First-principles data

| compound | case | method | remark | base-10 logarithm of the unimolecular rate constant from the adsorbed state in s⁻¹ at 250 °C |
|---|---|---|---|---|
| amorphous SiO2 surface with an OH density of 4.1 nm⁻² | reaction [CH3O3S]* + Mo(CO)6 → [CH3O3S]Mo(CO)5* + CO at a full inhibitor layer of methanesulfonic acid (bound by MeSO3H + OH* → CH3SO3* + H2O; 3.4 per nm²), less one molecule per cell,, A = 1.45 nm², P = 10 Pa | transition-state theory on HSE06-D3(BJ)//r2SCAN+rVV10 | not checked against measurements; one patch of a glass that a learned potential made; the slab has a lower form; with estimated vibrations | -2.5 |